Calculated properties

Within r2SCAN, HfGeN2 in C2/m is found to have an electronic density of states near the Fermi level (within about 0.2 eV) of 0.098 states/eV per atom. CsCl-type platinum manganese was studied in PBEsol (remark: not the ground state; doubtful), where its electronic density of states near the Fermi level (within about 0.2 eV) equals 0.734 states/eV per atom, its Fermi velocity averaged over the Fermi surface equals 4.098 10⁵ m/s and its spin polarization around the Fermi energy equals -51.47 %. Within LAK, B2 ruthenium monoaluminide in Pm-3m, cubic (under 6 GPa) is found to have an electronic density of states near the Fermi level (within about 0.2 eV) of 0.755 states/eV per atom and a Fermi velocity averaged over the Fermi surface of 5.827 10⁵ m/s. alpha-tungsten silicide (under biaxial strain of -3.6% in the (001) plane) was studied in r2SCAN, where its electronic density of states near the Fermi level (within about 0.2 eV) equals 0.080 states/eV per atom, its total energy per atom referenced to zero strain equals 64.12 meV per atom and its mean in-plane stress σ_∥ (positive = tensile) equals -22.65 GPa. PbSi3C2Ge2 in P3m1, trigonal was studied in PBE, where its electronic density of states near the Fermi level (within about 0.2 eV) equals 0.188 states/eV per atom. Ag2CuNbO4 in P-6m2, hexagonal was studied in LAK (remark: doubtful), where its electronic density of states near the Fermi level (within about 0.2 eV) equals 0.231 states/eV per atom. CuGaOSe in R3m, rhombohedral was studied in WC, where its electronic density of states near the Fermi level (within about 0.2 eV) equals 0.418 states/eV per atom and its Fermi velocity averaged over the Fermi surface equals 3.018 10⁵ m/s. AgCuS2 in P2_1/c, monoclinic (under biaxial strain of -0.75% in the (001) plane) was studied in PBE, where its electronic density of states near the Fermi level (within about 0.2 eV) equals 0.395 states/eV per atom, its total energy per atom referenced to zero strain equals 0.565 meV per atom and its mean in-plane stress σ_∥ (positive = tensile) equals -0.563 GPa. Within LDA, Fe3SO6 in R3, rhombohedral is found to have an electronic density of states near the Fermi level (within about 0.2 eV) of 0.701 states/eV per atom, a spin polarization around the Fermi energy of -72.38 % and a maximum atom-resolved spin moment of 3.435 μ_B. Within PBEsol, NiCo2Sn2 in P3m1, trigonal is found to have an electronic density of states near the Fermi level (within about 0.2 eV) of 0.934 states/eV per atom. LiPdAl2 in Fm-3m, cubic was studied in PBEsol, where its electronic density of states near the Fermi level (within about 0.2 eV) equals 0.224 states/eV per atom and its Fermi velocity averaged over the Fermi surface equals 10.73 10⁵ m/s. Tl2CO in P3m1 (on the lattice of In2CO) was studied in PBE, where its electronic density of states near the Fermi level (within about 0.2 eV) equals 0.195 states/eV per atom and its Fermi velocity averaged over the Fermi surface equals 5.168 10⁵ m/s. Within PBEsol, Co2NiSi6 in I4/mmm (+1.6% biaxial strain in the (110) plane) is found to have an electronic density of states near the Fermi level (within about 0.2 eV) of 0.262 states/eV per atom. HfMoSe2Te2 in P3m1, trigonal was studied in SCAN, where its electronic density of states near the Fermi level (within about 0.2 eV) equals 0.294 states/eV per atom. A 2D sheet of WTiTe4 was studied in PBE, where its electronic density of states near the Fermi level (within about 0.2 eV) equals 0.709 states/eV per atom. Within RPBE, CaF2-type Si2Ni is found to have an electronic density of states near the Fermi level (within about 0.2 eV) of 0.309 states/eV per atom and a Fermi velocity averaged over the Fermi surface of 6.986 10⁵ m/s. D022 vanadium trialuminide was studied in r2SCAN+rVV10 (remark: doubtful), where its electronic density of states near the Fermi level (within about 0.2 eV) equals 0.163 states/eV per atom. Within PBE, PdNi3Si4 in Pm (+1.5% biaxial strain in the (001) plane) is found to have an electronic density of states near the Fermi level (within about 0.2 eV) of 0.259 states/eV per atom. CsCl-type AuCd (under biaxial strain of +2.4% in the (001) plane) was studied in LDA+SOC, where its electronic density of states near the Fermi level (within about 0.2 eV) equals 0.251 states/eV per atom and its Fermi velocity averaged over the Fermi surface equals 14.56 10⁵ m/s. Sc2TaNbSe6 in R3 (at 2 GPa) was studied in LDA, where its electronic density of states near the Fermi level (within about 0.2 eV) equals 0.489 states/eV per atom. Within PBE+D3(BJ), Au2AgIn2 in P3m1, trigonal (under biaxial strain of +3% in the (0001) plane) (remark: doubtful) is found to have an electronic density of states near the Fermi level (within about 0.2 eV) of 0.368 states/eV per atom. Within PBE+D3(BJ), TiPd4AlI2 in Imm2, orthorhombic is found to have an electronic density of states near the Fermi level (within about 0.2 eV) of 0.734 states/eV per atom. Within LDA, a sheet of MnFeSSe (-1.2% uniaxial strain in its plane, at right angles to a shortest lattice vector) (remark: doubtful) is found to have an electronic density of states near the Fermi level (within about 0.2 eV) of 0.720 states/eV per atom, a spin polarization around the Fermi energy of -36.33 % and a maximum atom-resolved spin moment of 1.859 μ_B. Within PBE, L12 PtCu3 is found to have an electronic density of states near the Fermi level (within about 0.2 eV) of 0.444 states/eV per atom. NiCu3 in R-3m was studied in LDA, where its electronic density of states near the Fermi level (within about 0.2 eV) equals 0.514 states/eV per atom. HfVN2 in P-6m2 was studied in PW91, where its electronic density of states near the Fermi level (within about 0.2 eV) equals 0.441 states/eV per atom and its Fermi velocity averaged over the Fermi surface equals 3.274 10⁵ m/s. Within r2SCAN, GeSnC in P3m1, trigonal is found to have an electronic density of states near the Fermi level (within about 0.2 eV) of 0.364 states/eV per atom. Measurements on CrAs (MnP type, Pnma) find an ordered moment of 1.7 μB (for Cr). Within PBE, NiAs-type chromium monoarsenide is found to have an electronic density of states near the Fermi level (within about 0.2 eV) of 0.584 states/eV per atom, a spin polarization around the Fermi energy of 23.68 % and a maximum atom-resolved spin moment of 2.232 μ_B. Within r2SCAN, ZrTiC2 in P-6m2, hexagonal is found to have an electronic density of states near the Fermi level (within about 0.2 eV) of 0.127 states/eV per atom. Within LDA, AgBi2Au in Cmmm, orthorhombic (keeping the AgIn2Au lattice) is found to have an electronic density of states near the Fermi level (within about 0.2 eV) of 0.345 states/eV per atom and a Fermi velocity averaged over the Fermi surface of 12.61 10⁵ m/s. tetragonal tungsten monoboride (ε_[001] = -3%, uniaxial) was studied in PBEsol, where its electronic density of states near the Fermi level (within about 0.2 eV) equals 0.301 states/eV per atom, its total energy per atom referenced to zero strain equals 15.53 meV per atom and its axial stress under uniaxial loading (tensile positive) equals -16.43 GPa. Hf2TaNbN4 in P-6m2, hexagonal was studied in LDA, where its electronic density of states near the Fermi level (within about 0.2 eV) equals 0.344 states/eV per atom.